Task: estimate the HSEsol result for Ag$_2$TeI$_4$ [I4/m].
Answer: computed smallest direct gap 2.436 eV